| compound | symmetry | case | method | remark | result |
|---|---|---|---|---|---|
| Cs3Tb2DyS6 | C2/m | Cs_{Tb} | r2SCAN+rVV10 with HSE06 band edges | further charges may be stable | N_unpaired (excluding 4f, q = -1) 1; N_unpaired (excluding 4f, q = -2) 0.00 |
| defect chalcopyrite ZnAl2Te4 | - | Nd_{Zn} | r2SCAN+rVV10 with HSE06 band edges | - | N_unpaired (excluding 4f, q = +1) 0.00; N_unpaired (excluding 4f, q = 0) 1; N_unpaired (excluding 4f, q = -1) 0.00 |
| zircon-type HoAsO4 | - | Vac_{Ho} | r2SCAN with HSE06 band edges | further charges may be stable | N_unpaired (excluding 4f, q = +1) 0.00; N_unpaired (excluding 4f, q = -1) 0.00; N_unpaired (excluding 4f, q = -2) 1; N_unpaired (excluding 4f, q = -3) 0.00 |
| ordered MgSe0.2S0.8 | I4/mmm | Gd_{Mg}, reduced coordinates (0, 0, 0.4), position 4e | r2SCAN with HSE06 band edges | further charges may be stable | N_unpaired (excluding 4f, q = +1) 0.00; N_unpaired (excluding 4f, q = 0) 1 |
| Li8Nb2O9 | P-1 | Gd_{Li}, Wyck. 2i, x/a = 0.29, y/b = 0.63, z/c = 0.05 | r2SCAN with HSE06 band edges | further charges may be stable | N_unpaired (excluding 4f, q = +2) 0.00; N_unpaired (excluding 4f, q = +1) 1; N_unpaired (excluding 4f, q = 0) 2 |
| La3CuSnSe7 | P63 | Er_{La} | r2SCAN+rVV10 with HSE06 band edges | further charges may be stable | N_unpaired (excluding 4f, q = +1) 1; N_unpaired (excluding 4f, q = 0) 0.00; N_unpaired (excluding 4f, q = -4) 0.00 |
| pseudowollastonite-type BaGeO3 | - | Nd_{Ba}, frac. coords [0.09, 0.24, 0.5], Wyckoff symbol 8f | r2SCAN with HSE06 band edges | - | N_unpaired (excluding 4f, q = +1) 0.00; N_unpaired (excluding 4f, q = 0) 1; N_unpaired (excluding 4f, q = -1) 0.00 |
| hexagonal perovskite Ba3MgSb2O9 | - | Sm_{Ba}, crystallographic site 2b, atomic coordinates (0, 0, 0.25) | r2SCAN with HSE06 band edges | - | N_unpaired (excluding 4f, q = +1) 0.00; N_unpaired (excluding 4f, q = 0) 1; N_unpaired (excluding 4f, q = -1) 0.00 |